DFT (LDA) predicts that the (10-10) surface of Sc6FeSe2 (P-62m) (19.0 Å film) has a work function of 3.18 eV.
MS-B86bl predicts that the (1 0 0) Hf$_2$Ti$_4$In$_3$ surface (C2/m, no. 12) (slab thickness = 20.7 Å) has a work function of 3.68 eV.
DFT-PBEsol gives a (001) film of CaNiIn2 (about 8 Å thick) a work function of 3.91 eV.
MS0 predicts that the (1 1 0) Sc$_4$Pd$_5$Ag surface (P4/mmm, no. 123) (slab thickness = 9.3 Å) has a work function of 3.83 eV.
GAM gives the (0 0 1) Fe$_2$Al surface (I4$_1$/amd, no. 141) (slab thickness = 11.2 Å) a work function of 4.36 eV.
DFT-PBEsol predicts that the (110) surface of ScInMnSe3 (Cmcm) (7.4 Å film) (remark: not the ground state) has a work function of 4.68 eV.
DFT (LDA) gives a (110) slab of V$_2$Ga (about 11 Å thick, with tin in place of the outermost gallium) (remark: doubtful) a work function of 4.82 eV.
DFT-PBEsol gives the (1 1 0) CaSc$_4$Zn$_5$ surface (P4/mmm, no. 123) (slab thickness = 7.1 Å) a work function of 3.76 eV.
DFT (r2SCAN) gives the (1 1 0) Ca$_2$YZn$_3$ surface (P4/mmm, no. 123) (slab thickness = 7.6 Å) a work function of 3.30 eV.
DFT-PBEsol predicts that the (10$\bar{1}$0) SrPd$_2$In surface (P6$_3$/mmc, no. 194) (slab thickness = 4.0 Å) (remark: doubtful) has a work function of 2.94 eV.
hybrid DFT (HSE06) predicts that the (100) surface of PdAuSn6Sb2 (C2) (17.4 Å film) (remark: doubtful: the cells may differ in a second way, such as a distortion that only some of them made, so their differences needn't come from the stated change) has a work function of 4.31 eV.
HISS predicts that the (0 1 0) Y$_6$CuSe$_3$S$_2$ surface (C2/m, no. 12) (slab thickness = 5.9 Å) has a work function of 2.62 eV.
DFT-PBEsol gives a (311) film of YbAl3 (about 8 Å thick, with Ga for the outermost Al) a work function of 3.47 eV.
DFT-PBEsol gives the (0 0 1) TiCuSb surface (I4/mmm, no. 139) (slab thickness = 6.7 Å) a work function of 3.73 eV.
DFT (r2SCAN) gives the (1 1 0) ScZr$_4$Cu surface (P4/mmm, no. 123) (slab thickness = 8.9 Å) a work function of 3.56 eV.
mBEEF predicts that the (1 0 0) Sc$_2$Cu$_2$Zn surface (P4/mbm, no. 127) (slab thickness = 3.5 Å) has a work function of 3.44 eV.
r2SCAN+SOC predicts that the (10$\bar{1}$0) Ca$_3$IrIn$_3$Ge$_2$ surface (P$\bar{6}$2m, no. 189) (slab thickness = 12.6 Å) has a work function of 3.15 eV.
DFT-PBEsol gives the (0 1 0) V$_4$Cr$_3$ surface (Cm, no. 8) (slab thickness = 4.3 Å) a work function of 3.93 eV.
hybrid DFT (HSE06) predicts that the (0 0 1) PdCu$_2$ surface (I4/mmm, no. 139) (slab thickness = 17.8 Å) (remark: doubtful) has a work function of 4.33 eV.
DFT (r2SCAN) predicts that the (110) surface of AuGa (Pnma) (6.2 Å film) has a work function of 4.46 eV.
v2-sregTM predicts that the (1 1 0) Sr$_2$Ir surface (Fm$\bar{3}$m, no. 225) (slab thickness = 12.6 Å) has a work function of 2.94 eV.
hybrid DFT (HSE06) gives the (001) surface of IrNiSi (P4/nmm) (11.9 Å film) a work function of 5.27 eV.
DFT (LDA) gives the (110) surface of Pb2SSe (I41/amd) (10.6 Å film) a work function of 4.68 eV.
WC predicts that the (010) surface of MgTiAu4 (Cmmm) (17.2 Å film) has a work function of 4.99 eV.
HISS+SOC predicts that the (0 0 1) delta-PtBi$_2$ surface (slab thickness = 10.4 Å) has a work function of 4.52 eV.
hybrid DFT (HSE06) gives the (110) surface of CrIrGa2 (Fm-3m) (6.4 Å film) a work function of 4.74 eV.
HSE12s+SOC gives the (1 1 0) Li$_2$MgIn surface (Fm$\bar{3}$m, no. 225) (slab thickness = 9.4 Å) a work function of 3.64 eV.
DFT (r2SCAN) predicts that the (110) surface of HfTe2Cl2 (C2/m) (10.7 Å film) has a work function of 5.21 eV.
hybrid DFT (HSE06) gives the (10$\bar{1}$0) AuCoS$_2$ surface (R$\bar{3}$m, no. 166) (slab thickness = 4.8 Å) (remark: doubtful) a work function of 5.70 eV.
AM05 predicts that the (101) surface of TiNi2Si3 (I4/mmm) (11.0 Å film) has a work function of 4.34 eV.
DFT-PBEsol predicts that the (001) surface of PuB12 (Fm-3m) (3.7 Å film) has a work function of 5.84 eV.
DFT (LDA) gives the (0 1 0) TiMnSb surface (Pnma, no. 62) (slab thickness = 3.8 Å) (remark: doubtful) a work function of 4.10 eV.